First-principles data

LaScNi2Sn2 (space group P-3m1, No. 164), at a pressure of 2 GPa by HISS → density of states within about 0.2 eV of the Fermi energy 0.288 states/eV per atom
Ga5N2PAs2 (space group R3m, No. 160), same cell size and shape as Al5N2PAs2 by HSEsol → density of states within about 0.2 eV of the Fermi energy 0.054 states/eV per atom
Ni3Cu2 (space group R-3m), at 8 GPa by DFT-r2SCAN → density of states within about 0.2 eV of the Fermi energy 0.943 states/eV per atom, spin polarization near the Fermi level -63.20 %, largest single-site spin moment (m_max) 0.636 μ_B
BaCa4Mg (space group P4/mmm, No. 123) by GAM → density of states within about 0.2 eV of the Fermi energy 1.194 states/eV per atom
Ta3TiRh4 (space group I4/mmm, No. 139) by DFT-r2SCAN → density of states within about 0.2 eV of the Fermi energy 0.848 states/eV per atom
Nb2Ni3Co (space group R-3m, No. 166), at a pressure of 10 GPa by DFT-HSE06 → density of states within about 0.2 eV of the Fermi energy 1.000 states/eV per atom
CaZr2Ir2 (space group I4/mmm) by DFT-HSE06 → density of states within about 0.2 eV of the Fermi energy 0.542 states/eV per atom, Voigt–Reuss–Hill shear modulus 32.77 GPa, isotropic Young's modulus in the Voigt–Reuss–Hill (VRH) scheme 90.50 GPa, single-crystal elastic constant C11 152.7 GPa, single-crystal elastic constant C12 120.2 GPa, single-crystal elastic constant C13 99.02 GPa
CaRu2GeP (space group I4mm) by DFT (LDA) → density of states within about 0.2 eV of the Fermi energy 0.508 states/eV per atom
Sn2PbSi (space group P-6m2, No. 187), uniaxial [0001] strain of -3% by DFT (LDA) (remark: doubtful) → density of states within about 0.2 eV of the Fermi energy 0.190 states/eV per atom
Ru2N (space group P6_3/mmc, No. 194) by DFT-PBEsol → density of states within about 0.2 eV of the Fermi energy 0.892 states/eV per atom
LaHfN2 (space group R-3m, No. 166) by WC → density of states within about 0.2 eV of the Fermi energy 0.278 states/eV per atom, ⟨vF⟩ 6.904 10⁵ m/s
Y2AsSe (space group Pmmn, No. 59), same cell size and shape as La2AsSe by DFT-HSE06 → density of states within about 0.2 eV of the Fermi energy 0.270 states/eV per atom
Sr2MgAu (space group R3m, No. 160) by r²SCAN+SOC → density of states within about 0.2 eV of the Fermi energy 0.709 states/eV per atom, ⟨vF⟩ 4.673 10⁵ m/s
Co3Ni (space group Pm-3m, No. 221), at a pressure of 3 GPa by DFT-PBEsol → density of states within about 0.2 eV of the Fermi energy 1.076 states/eV per atom, ⟨vF⟩ 2.925 10⁵ m/s, spin polarization near the Fermi level -71.93 %, largest single-site spin moment (m_max) 1.640 μ_B
ordered K0.5Na0.5CdBi (space group P4mm, No. 99), same cell size and shape as KNaMg2Bi2 by DFT-r2SCAN → density of states within about 0.2 eV of the Fermi energy 0.060 states/eV per atom
TaNbSi3As (space group Cm, No. 8), same cell size and shape as TaNbAsP3 by DFT-HSE06 → density of states within about 0.2 eV of the Fermi energy 0.481 states/eV per atom